Computed values

Be3Te4Zn [I-42m, no. 121] by hybrid DFT (HSE06) -> calculated least direct gap 2.72 eV
AsGeMgP [I212121, no. 24] by hybrid DFT (HSE06) -> calculated least direct gap 1.94 eV
ordered Hf0.5Zr0.5O2 [P21, no. 4] by hybrid DFT (HSE06) -> calculated least direct gap 5.85 eV
AgGa2NaO4 [P-3m1, no. 164] by hybrid DFT (HSE06) -> calculated least direct gap 4.08 eV, calculated band gap with spin-orbit coupling 2.83 eV
HoLiO8W2 [P2/c, no. 13] by hybrid DFT (HSE06) (remark: 4f levels left out) -> calculated least direct gap 5.21 eV
GeMg2N4Si [Pmn21, no. 31] by hybrid DFT (HSE06) -> calculated least direct gap 4.00 eV
AlGaS4Zn [I-4, no. 82] by hybrid DFT (HSE06) -> calculated least direct gap 4.08 eV, calculated band gap with spin-orbit coupling 4.05 eV
ordered Cd0.5Zn0.5Te [I-42d, no. 122] by hybrid DFT (HSE06) -> calculated least direct gap 1.88 eV
CuGaOS [P21/c, no. 14] by hybrid DFT (HSE06) -> calculated least direct gap 1.34 eV
BaLi2Te2 [P-3m1, no. 164] by hybrid DFT (HSE06) -> calculated least direct gap 3.35 eV
HfO4W [P2/c, no. 13] by hybrid DFT (HSE06) -> calculated least direct gap 1.53 eV
CdO3Zn2 [Cmc21, no. 36] by hybrid DFT (HSE06) -> calculated least direct gap 1.87 eV, density 6.10 g/cm³, energy above competing phases 8 meV/atom
As2Ni [C2/c, no. 15] by hybrid DFT (HSE06) -> calculated least direct gap 1.31 eV, density 6.54 g/cm³, energy above competing phases 20 meV/atom; vs observed: As2Ni (phase not stated): density 7.1 g/cm³; As2Ni (β, rammelsbergite, marcasite type, Pnnm): band gap 0.05 eV (ceramic, approximate thermal gap from 400-500 K data, sintered sample, resistivity versus temperature)
AsPRu [P2/m, no. 10] by hybrid DFT (HSE06) -> calculated least direct gap 1.52 eV, calculated band gap with spin-orbit coupling 0.69 eV; vs observed: AsPRu (phase not stated): optical gap 0.8 eV (298 K, approximate, sintered powder, diffuse reflectance)
orthorhombic SiSr2 [Pnma, no. 62] by hybrid DFT (HSE06) -> calculated least direct gap 0.82 eV, calculated band gap with spin-orbit coupling 0.82 eV
Ca2Pt3O8 [R-3m] by hybrid DFT (HSE06) -> calculated least direct gap 3.07 eV
AlNOZn [Pmc21, no. 26] by hybrid DFT (HSE06) -> calculated least direct gap 3.87 eV
α-SrSiO3 [C2/c] by hybrid DFT (HSE06) -> calculated least direct gap 6.48 eV
Cu2S2Se2SnZn [Fmm2, no. 42] by DFT (r2SCAN) -> calculated least direct gap 0.14 eV
AgIn2SbTe2 [I-4m2, no. 119] by hybrid DFT (HSE06) -> calculated least direct gap 0.50 eV
gamma-BrCu [F-43m, no. 216] by hybrid DFT (HSE06) -> calculated least direct gap 2.22 eV, calculated band gap with spin-orbit coupling 2.16 eV; vs observed: band gap 2.96 eV (sphalerite, 298 K), band gap 2.94 eV (cubic, 293 K)
YSc3O6 [P21/m] by hybrid DFT (HSE06) -> calculated least direct gap 4.27 eV
Gd2O4Sr [Pnma, no. 62] by hybrid DFT (HSE06) -> calculated least direct gap 5.07 eV
Ca2CuZn2P3 [P63/mmc] by hybrid DFT (HSE06) -> calculated least direct gap 1.29 eV